DFT results

dielectric-dependent range-separated hybrid r²SCAN predicts that a single Ni adatom on a suspended Sb monolayer with the buckled hexagonal structure has a stable charge state at midgap Fermi level of 0.00 e, a most positive stable charge state of 1 e and a minimum stable charge state of -1 e. r²SCAN+rVV10 predicts that aluminum interstitial embedded in the layer of an unsupported 2H-WS2 monolayer (remark: a further charge may be stable) has a stable charge state at midgap Fermi level of 0.00 e. HSE06 hybrid DFT predicts that OH on Se's site in free-standing monolayer WSe2 (2H) under 2% biaxial compression has a stable charge state at midgap Fermi level of 1 e, a most positive stable charge state of 1 e and a minimum stable charge state of -1 e. rev-vdW-DF2 with HSE06 band edges predicts that O on Te's site in α-GeTe in R3m (with the pure elements as reservoirs) (remark: not checked against measurements) has a most stable charge state with the Fermi level at midgap of -3 e. rev-vdW-DF2 predicts that CH on Se's site in free-standing monolayer GaSe has a stable charge state at midgap Fermi level of -1 e.